Relaxed structures from a DFT study of a neutral Be atom on Ga's site in clean GaAs(110)

They can include metastable forms and reference structures, such as a clean host or a free molecule. Learned potentials proposed many of the starting structures, and made any amorphous part.

A slab (As54BeGa53H12, net moment 1 μB), relaxed in r2SCAN+rVV10 with the first 24 atoms held:
120
Lattice="11.9806 0 0 0 11.2954 0 0 0 30" pbc="T T F"
H 0 0.529 6.033
H 3.994 0.529 6.033
H 7.987 0.529 6.033
H 1.997 3.73 6
H 5.99 3.73 6
H 9.984 3.73 6
H 0 6.176 6.033
H 3.994 6.176 6.033
H 7.987 6.176 6.033
H 1.997 9.378 6
H 5.99 9.378 6
H 9.984 9.378 6
As 0 1.412 7.282
As 3.994 1.412 7.282
As 7.987 1.412 7.282
Ga 1.997 2.824 7.282
Ga 5.99 2.824 7.282
Ga 9.984 2.824 7.282
As 0 7.06 7.282
As 3.994 7.06 7.282
As 7.987 7.06 7.282
Ga 1.997 8.472 7.282
Ga 5.99 8.472 7.282
Ga 9.984 8.472 7.282
Ga 0 5.566 9.231
Ga 3.993 5.566 9.232
Ga 7.987 5.566 9.232
Ga 0 11.213 9.232
Ga 3.994 11.214 9.231
Ga 7.987 11.213 9.23
As 1.997 4.154 9.3
As 5.99 4.155 9.301
As 9.984 4.155 9.299
As 1.997 9.802 9.3
As 5.99 9.802 9.3
As 9.984 9.802 9.3
As 0 1.325 11.244
As 3.994 1.326 11.243
As 7.987 1.326 11.239
As 0 6.973 11.243
As 3.993 6.972 11.244
As 7.987 6.973 11.245
Ga 1.997 2.737 11.281
Ga 5.99 2.738 11.282
Ga 9.984 2.737 11.279
Ga 1.997 8.385 11.281
Ga 5.99 8.384 11.281
Ga 9.984 8.384 11.281
Ga 0.001 5.564 13.248
Ga 3.993 5.563 13.25
Ga 3.994 11.214 13.249
Ga 7.987 11.211 13.241
As 1.996 4.15 13.267
As 5.99 4.152 13.269
As 9.985 4.152 13.264
Ga 7.987 5.563 13.251
As 1.997 9.801 13.266
As 5.99 9.8 13.265
As 9.983 9.8 13.267
Ga 0 11.212 13.251
As 7.986 1.329 15.24
As 0 1.322 15.259
As 3.994 1.326 15.253
Ga 1.996 2.738 15.26
Ga 5.989 2.741 15.263
Ga 9.986 2.737 15.253
As 0.001 6.974 15.25
As 3.993 6.972 15.253
As 7.986 6.972 15.256
Ga 1.998 8.385 15.256
Ga 5.989 8.383 15.255
Ga 9.984 8.383 15.256
As 1.997 4.158 17.246
As 9.984 4.164 17.236
As 2.002 9.802 17.244
As 5.988 9.799 17.242
As 9.981 9.798 17.246
Ga 7.985 11.21 17.237
As 5.988 4.157 17.254
Ga 0.004 5.575 17.262
Ga 3.994 5.572 17.265
Ga 7.981 5.571 17.268
Ga 0 11.21 17.269
Ga 3.995 11.22 17.264
As 7.979 1.335 19.222
Ga 2.006 2.743 19.233
Ga 9.988 2.735 19.209
Ga 2.008 8.397 19.238
Ga 5.987 8.385 19.231
Ga 9.972 8.385 19.238
As 0.005 1.319 19.274
As 3.997 1.315 19.271
Ga 5.978 2.759 19.256
As 0.003 6.981 19.268
As 3.997 6.955 19.284
As 7.979 6.951 19.291
As 1.998 4.171 21.238
As 9.99 4.199 21.193
As 2.017 9.839 21.237
As 5.977 9.827 21.232
As 9.979 9.833 21.24
As 5.985 4.084 21.313
Ga 0.018 5.608 21.321
Ga 4.02 5.56 21.34
Ga 0.007 11.24 21.332
Ga 7.973 11.24 21.259
Ga 7.94 5.555 21.35
Ga 4.006 11.293 21.371
Ga 2.054 2.338 22.823
Be 5.813 2.418 22.757
Ga 10.095 2.389 22.781
Ga 2.004 7.996 22.795
Ga 5.989 7.989 22.799
Ga 9.974 7.983 22.795
As 7.856 1.528 23.124
As 0.031 1.152 23.5
As 4.09 1.25 23.462
As 0.001 6.815 23.472
As 3.994 6.807 23.477
As 7.983 6.802 23.484

A slab (As54BeGa53H12, net moment 0.6 μB), relaxed in r2SCAN+rVV10 with the first 24 atoms held:
120
Lattice="11.9806 0 0 0 11.2954 0 0 0 30" pbc="T T F"
H 0 0.529 6.033
H 3.994 0.529 6.033
H 7.987 0.529 6.033
H 1.997 3.73 6
H 5.99 3.73 6
H 9.984 3.73 6
H 0 6.176 6.033
H 3.994 6.176 6.033
H 7.987 6.176 6.033
H 1.997 9.378 6
H 5.99 9.378 6
H 9.984 9.378 6
As 0 1.412 7.282
As 3.994 1.412 7.282
As 7.987 1.412 7.282
Ga 1.997 2.824 7.282
Ga 5.99 2.824 7.282
Ga 9.984 2.824 7.282
As 0 7.06 7.282
As 3.994 7.06 7.282
As 7.987 7.06 7.282
Ga 1.997 8.472 7.282
Ga 5.99 8.472 7.282
Ga 9.984 8.472 7.282
Ga 0 5.567 9.233
Ga 3.993 5.567 9.233
Ga 7.987 5.567 9.233
Ga 0 11.215 9.233
Ga 3.993 11.216 9.234
Ga 7.987 11.215 9.233
As 1.997 4.155 9.299
As 5.99 4.155 9.299
As 9.984 4.155 9.299
As 1.997 9.803 9.299
As 5.99 9.803 9.299
As 9.984 9.803 9.299
As -0.001 1.327 11.242
As 3.993 1.326 11.246
As 7.987 1.327 11.243
As 0 6.975 11.243
As 3.993 6.976 11.242
As 7.986 6.975 11.243
Ga 1.997 2.74 11.283
Ga 5.99 2.74 11.283
Ga 9.983 2.741 11.283
Ga 1.997 8.389 11.283
Ga 5.99 8.389 11.283
Ga 9.984 8.388 11.282
As 1.997 4.156 13.265
As 5.989 4.156 13.265
As 9.984 4.157 13.265
Ga 0.001 5.571 13.254
Ga 3.993 5.571 13.252
Ga 7.986 5.571 13.254
As 1.996 9.804 13.266
As 5.99 9.804 13.266
As 9.983 9.802 13.266
Ga -0.001 11.218 13.254
Ga 3.993 11.219 13.262
Ga 7.987 11.218 13.254
As -0.001 1.334 15.252
As 3.993 1.329 15.264
As 7.987 1.333 15.252
Ga 1.999 2.746 15.262
Ga 5.986 2.746 15.262
Ga 9.983 2.749 15.264
As 0.003 6.978 15.255
As 3.993 6.981 15.25
As 7.983 6.978 15.255
Ga 1.997 8.398 15.266
Ga 5.988 8.398 15.266
Ga 9.983 8.39 15.263
As 2.003 4.156 17.248
As 5.982 4.156 17.248
As 9.983 4.174 17.243
As 2.003 9.818 17.242
As 5.982 9.818 17.241
As 9.983 9.815 17.237
Ga 0.01 5.58 17.277
Ga 3.993 5.582 17.269
Ga 7.975 5.58 17.277
Ga 0.004 11.23 17.272
Ga 7.981 11.23 17.272
Ga 3.992 11.257 17.313
Ga 2.036 2.727 19.238
Ga 5.949 2.727 19.237
Ga 9.982 2.757 19.233
Ga 9.982 8.396 19.226
As 0.004 1.337 19.268
As 7.981 1.337 19.268
As 0.014 6.989 19.27
As 3.992 6.987 19.26
As 7.971 6.989 19.27
Ga 2.004 8.44 19.265
Ga 5.98 8.44 19.264
As 3.993 1.257 19.371
As 2 4.183 21.221
As 5.984 4.183 21.221
As 9.982 4.201 21.225
As 2.127 9.94 21.199
As 5.856 9.94 21.198
As 9.982 9.852 21.196
Ga 0.009 5.615 21.338
Ga 3.992 5.615 21.332
Ga 7.974 5.616 21.338
Ga 0.042 11.227 21.321
Ga 7.942 11.228 21.321
Be 3.991 11.265 21.296
Ga 2.011 8.086 22.734
Ga 5.971 8.086 22.734
Ga 2.031 2.307 22.763
Ga 5.95 2.308 22.762
Ga 9.981 2.344 22.78
Ga 9.982 8.024 22.77
As 3.991 1.067 23.31
As 0.002 1.176 23.449
As 7.98 1.176 23.448
As 0.023 6.886 23.445
As 3.991 6.878 23.438
As 7.959 6.887 23.445

A slab (As54BeGa53H12, net moment 0.3 μB), relaxed in r2SCAN+rVV10 with the first 24 atoms held:
120
Lattice="11.9806 0 0 0 11.2954 0 0 0 30" pbc="T T F"
H 0 0.529 6.033
H 3.994 0.529 6.033
H 7.987 0.529 6.033
H 1.997 3.73 6
H 5.99 3.73 6
H 9.984 3.73 6
H 0 6.176 6.033
H 3.994 6.176 6.033
H 7.987 6.176 6.033
H 1.997 9.378 6
H 5.99 9.378 6
H 9.984 9.378 6
As 0 1.412 7.282
As 3.994 1.412 7.282
As 7.987 1.412 7.282
Ga 1.997 2.824 7.282
Ga 5.99 2.824 7.282
Ga 9.984 2.824 7.282
As 0 7.06 7.282
As 3.994 7.06 7.282
As 7.987 7.06 7.282
Ga 1.997 8.472 7.282
Ga 5.99 8.472 7.282
Ga 9.984 8.472 7.282
Ga 0 5.567 9.233
Ga 3.994 5.566 9.233
Ga 7.986 5.567 9.233
Ga 0 11.215 9.233
Ga 3.993 11.217 9.234
Ga 7.987 11.217 9.234
As 1.996 4.155 9.299
As 5.99 4.153 9.302
As 9.984 4.155 9.299
As 1.997 9.803 9.299
As 5.99 9.804 9.298
As 9.983 9.803 9.299
As -0.001 1.325 11.244
As 3.993 1.328 11.244
As 7.986 1.328 11.243
As -0.001 6.976 11.241
As 3.994 6.975 11.241
As 7.986 6.975 11.242
Ga 1.995 2.741 11.284
Ga 5.989 2.743 11.292
Ga 9.983 2.741 11.283
Ga 1.997 8.388 11.282
Ga 5.989 8.389 11.281
Ga 9.982 8.388 11.282
As 1.996 4.159 13.264
As 5.989 4.154 13.279
As 9.983 4.16 13.264
Ga 3.996 5.572 13.254
Ga 7.982 5.572 13.254
Ga 11.979 5.575 13.254
As 2 9.8 13.267
As 5.989 9.804 13.262
As 9.979 9.8 13.266
Ga 3.993 11.222 13.257
Ga 7.984 11.221 13.256
Ga 11.979 11.213 13.255
As 11.979 1.334 15.247
As 3.999 1.336 15.251
As 7.978 1.335 15.25
Ga 2 2.745 15.26
Ga 9.976 2.745 15.259
Ga 5.988 2.773 15.305
As 4 6.968 15.26
As 7.977 6.968 15.26
As 11.979 6.989 15.254
Ga 2.007 8.393 15.268
Ga 5.988 8.395 15.26
Ga 9.969 8.394 15.268
As 2.001 4.168 17.235
As 9.975 4.169 17.235
As 2.009 9.833 17.235
As 5.988 9.827 17.229
As 9.967 9.833 17.235
Ga 4.037 5.54 17.267
Ga 7.937 5.54 17.267
Ga 11.977 5.573 17.26
Ga 11.977 11.229 17.265
Ga 4.001 11.27 17.3
Ga 7.972 11.27 17.3
As 5.988 4.072 17.355
As 4.116 1.434 19.244
As 7.857 1.434 19.244
Ga 2.035 2.73 19.214
Ga 9.936 2.731 19.214
Be 5.984 2.764 19.213
As 3.992 6.976 19.249
As 7.982 6.976 19.249
Ga 1.998 8.407 19.214
Ga 5.985 8.407 19.213
Ga 9.972 8.407 19.213
As 11.977 1.344 19.255
As 11.977 6.986 19.252
As 5.985 4.129 21.038
As 1.997 4.196 21.195
As 9.974 4.196 21.195
As 2.009 9.86 21.195
As 5.985 9.857 21.197
As 9.961 9.86 21.194
Ga 3.999 0.016 21.263
Ga 7.97 0.016 21.263
Ga 4.03 5.577 21.302
Ga 7.939 5.577 21.302
Ga 11.975 5.609 21.313
Ga 11.974 11.26 21.311
Ga 5.982 2.408 22.714
Ga 1.994 2.367 22.772
Ga 9.972 2.367 22.772
Ga 2.005 8.016 22.757
Ga 5.983 8.019 22.762
Ga 9.961 8.016 22.756
As 4.004 1.203 23.431
As 7.963 1.203 23.431
As 3.996 6.823 23.435
As 7.971 6.823 23.434
As 11.974 6.856 23.439
As 11.974 1.189 23.452

A slab (As54BeGa53H12), relaxed in r2SCAN+rVV10 with the first 24 atoms held:
120
Lattice="11.9806 0 0 0 11.2954 0 0 0 30" pbc="T T F"
H 0 0.529 6.033
H 3.994 0.529 6.033
H 7.987 0.529 6.033
H 1.997 3.73 6
H 5.99 3.73 6
H 9.984 3.73 6
H 0 6.176 6.033
H 3.994 6.176 6.033
H 7.987 6.176 6.033
H 1.997 9.378 6
H 5.99 9.378 6
H 9.984 9.378 6
As 0 1.412 7.282
As 3.994 1.412 7.282
As 7.987 1.412 7.282
Ga 1.997 2.824 7.282
Ga 5.99 2.824 7.282
Ga 9.984 2.824 7.282
As 0 7.06 7.282
As 3.994 7.06 7.282
As 7.987 7.06 7.282
Ga 1.997 8.472 7.282
Ga 5.99 8.472 7.282
Ga 9.984 8.472 7.282
Ga 0 5.568 9.233
Ga 3.993 5.568 9.232
Ga 7.985 5.568 9.233
Ga -0.001 11.216 9.234
Ga 3.993 11.219 9.241
Ga 7.987 11.216 9.234
As 1.997 4.155 9.298
As 5.989 4.155 9.298
As 9.983 4.157 9.298
As 1.997 9.803 9.299
As 5.99 9.803 9.299
As 9.983 9.801 9.3
As -0.001 1.33 11.241
As 7.986 1.33 11.241
As 0.003 6.973 11.244
As 3.993 6.975 11.24
As 7.982 6.973 11.244
As 3.993 1.324 11.257
Ga 1.999 2.742 11.283
Ga 5.984 2.742 11.283
Ga 9.982 2.745 11.283
Ga 1.997 8.393 11.286
Ga 5.987 8.393 11.286
Ga 9.982 8.384 11.284
As 2.003 4.145 13.272
As 5.981 4.146 13.272
As 9.983 4.166 13.265
Ga 0.01 5.571 13.259
Ga 3.991 5.573 13.252
Ga 7.972 5.571 13.259
As 2.003 9.807 13.264
As 5.981 9.807 13.263
As 9.982 9.806 13.259
Ga 0.003 11.217 13.25
Ga 3.99 11.245 13.298
Ga 7.979 11.217 13.25
As 0.005 1.333 15.246
As 7.977 1.334 15.245
Ga 9.98 2.737 15.247
As 0.012 6.998 15.246
As 3.991 6.995 15.24
As 7.969 6.999 15.246
Ga 2.038 2.708 15.257
Ga 5.94 2.707 15.256
Ga 2.003 8.437 15.293
Ga 5.974 8.437 15.292
Ga 9.979 8.394 15.255
As 3.991 1.242 15.366
As 1.996 4.161 17.218
As 5.983 4.161 17.218
As 9.979 4.171 17.218
Ga 0.001 5.58 17.245
Ga 3.988 5.585 17.246
Ga 7.974 5.581 17.245
As 9.979 9.829 17.22
As 2.121 9.913 17.219
As 5.857 9.914 17.219
Ga 0.04 11.2 17.248
Be 3.986 11.233 17.247
Ga 7.935 11.201 17.247
As 3.987 1.245 19.108
As 0.001 1.334 19.237
As 7.974 1.335 19.237
Ga 2.035 2.719 19.191
Ga 5.936 2.718 19.19
Ga 9.976 2.749 19.199
As 0.008 6.999 19.232
As 3.987 6.997 19.24
As 7.966 6.999 19.232
Ga 1.998 8.447 19.159
Ga 5.972 8.447 19.159
Ga 9.976 8.405 19.196
Ga 3.984 0.003 21.237
As 1.997 4.186 21.174
As 5.973 4.186 21.174
As 9.975 4.204 21.182
As 1.995 9.849 21.185
As 5.975 9.849 21.185
As 9.975 9.843 21.196
Ga 0.003 5.616 21.287
Ga 3.984 5.619 21.298
Ga 7.965 5.616 21.287
Ga 7.974 11.265 21.301
Ga 11.975 11.265 21.302
Ga 1.99 2.37 22.761
Ga 5.976 2.37 22.761
Ga 9.973 2.377 22.763
Ga 1.989 8.022 22.757
Ga 5.976 8.022 22.756
Ga 9.973 8.005 22.761
As 3.984 1.175 23.416
As 7.978 1.195 23.444
As 11.97 1.195 23.445
As 3.984 6.838 23.442
As 7.97 6.83 23.436
As 11.978 6.829 23.436

A slab (As54BeGa53H12), relaxed in r2SCAN+rVV10 with the first 24 atoms held:
120
Lattice="11.9806 0 0 0 11.2954 0 0 0 30" pbc="T T F"
H 0 0.529 6.033
H 3.994 0.529 6.033
H 7.987 0.529 6.033
H 1.997 3.73 6
H 5.99 3.73 6
H 9.984 3.73 6
H 0 6.176 6.033
H 3.994 6.176 6.033
H 7.987 6.176 6.033
H 1.997 9.378 6
H 5.99 9.378 6
H 9.984 9.378 6
As 0 1.412 7.282
As 3.994 1.412 7.282
As 7.987 1.412 7.282
Ga 1.997 2.824 7.282
Ga 5.99 2.824 7.282
Ga 9.984 2.824 7.282
As 0 7.06 7.282
As 3.994 7.06 7.282
As 7.987 7.06 7.282
Ga 1.997 8.472 7.282
Ga 5.99 8.472 7.282
Ga 9.984 8.472 7.282
Ga 0.01 5.569 9.236
Ga 3.992 5.569 9.231
Ga 7.974 5.569 9.236
Ga 0.005 11.214 9.231
Ga 7.979 11.214 9.231
As 2.004 4.144 9.305
As 5.983 4.145 9.305
As 9.984 4.164 9.297
As 2.005 9.806 9.294
As 5.982 9.806 9.294
As 9.983 9.806 9.294
Ga 3.992 11.246 9.267
As 0.006 1.331 11.235
As 7.978 1.331 11.235
As 0.014 6.995 11.235
As 3.992 6.991 11.229
As 7.97 6.995 11.235
Ga 2.04 2.703 11.275
Ga 5.94 2.703 11.275
Ga 9.98 2.734 11.268
Ga 2.005 8.434 11.309
Ga 5.974 8.434 11.309
Ga 9.98 8.388 11.274
As 3.993 1.235 11.35
As 1.998 4.153 13.241
As 5.983 4.154 13.241
As 9.981 4.166 13.242
Ga 0.003 5.574 13.228
Ga 3.988 5.577 13.228
Ga 7.973 5.574 13.228
As 9.98 9.823 13.242
As 2.123 9.906 13.24
As 5.858 9.907 13.239
Ga 0.04 11.193 13.228
Be 3.986 11.229 13.231
Ga 7.935 11.194 13.228
As 3.989 1.251 15.092
As 0.002 1.341 15.215
As 7.975 1.342 15.215
Ga 2.035 2.715 15.218
Ga 5.936 2.715 15.217
Ga 9.976 2.745 15.224
As 0.009 7.005 15.214
As 3.988 7.002 15.22
As 7.967 7.006 15.214
Ga 1.999 8.444 15.18
Ga 5.971 8.444 15.181
Ga 9.976 8.401 15.22
As 1.997 4.167 17.191
As 5.975 4.167 17.19
As 9.976 4.186 17.198
Ga 0.002 5.591 17.216
Ga 3.984 5.594 17.223
Ga 7.966 5.591 17.215
As 1.997 9.829 17.198
As 5.975 9.829 17.198
As 9.976 9.826 17.204
Ga 7.972 11.239 17.224
Ga 11.977 11.239 17.224
Ga 3.984 11.268 17.173
As 3.984 1.341 19.212
As 7.978 1.347 19.232
As 11.971 1.347 19.232
Ga 1.99 2.77 19.186
Ga 5.976 2.77 19.186
Ga 9.973 2.773 19.186
As 3.984 6.991 19.234
As 7.974 6.987 19.229
As 11.975 6.987 19.229
Ga 1.987 8.419 19.182
Ga 5.978 8.418 19.182
Ga 9.973 8.41 19.185
As 1.987 4.203 21.189
As 5.979 4.203 21.189
As 9.973 4.204 21.19
As 9.973 9.849 21.185
As 1.985 9.852 21.184
As 5.98 9.852 21.184
Ga 3.982 5.626 21.298
Ga 7.974 5.625 21.296
Ga 11.971 5.625 21.296
Ga 3.982 11.275 21.278
Ga 7.977 11.274 21.293
Ga 11.968 11.274 21.293
Ga 1.984 2.373 22.763
Ga 5.978 2.373 22.763
Ga 9.971 2.375 22.765
Ga 1.985 8.027 22.763
Ga 5.977 8.027 22.763
Ga 9.972 8.023 22.764
As 3.982 1.186 23.433
As 7.975 1.191 23.444
As 11.968 1.191 23.444
As 3.982 6.844 23.445
As 7.974 6.842 23.444
As 11.97 6.842 23.444
